{"formula": "Sn3PdIr2La3", "sg": "P-62m", "xc": "DFT-r2SCAN", "electrons per atom (filled shells, Pd 4d)": 9.2, "band centre from the Fermi level (filled shells, Pd 4d) [eV]": -3.48, "electrons per atom (filled shells, Sn 5s)": 1.4, "band centre from the Fermi level (filled shells, Sn 5s) [eV]": -7.55, "electrons per atom (filled shells, Sn 5p)": 2.7, "band centre from the Fermi level (filled shells, Sn 5p) [eV]": -2.74}
{"formula": "AuAsOS", "sg": "P2_1", "xc": "DFT-r2SCAN", "electrons per atom (filled shells, Au 5d)": 9.6, "band centre from the valence band top (filled shells, Au 5d) [eV]": -2.87, "electrons per atom (filled shells, As 4s)": 1.5, "band centre from the valence band top (filled shells, As 4s) [eV]": -8.54, "electrons per atom (filled shells, As 4p)": 1.9, "band centre from the valence band top (filled shells, As 4p) [eV]": -4.25}
{"formula": "IrNiSbO6", "sg": "P4_2nm", "xc": "r²SCAN+U", "electrons per atom (filled shells, Sb 5p)": 1.0, "band centre from the valence band top (filled shells, Sb 5p) [eV]": -5.75, "electrons per atom (filled shells, O 2p)": 5.0, "band centre from the valence band top (filled shells, O 2p) [eV]": -3.76}
{"formula": "ordered TiSb0.5P0.5", "sg": "P6_3/mmc", "xc": "DFT-r2SCAN", "electrons per atom (filled shells, P 3p)": 3.9, "band centre from the Fermi level (filled shells, P 3p) [eV]": -4.03}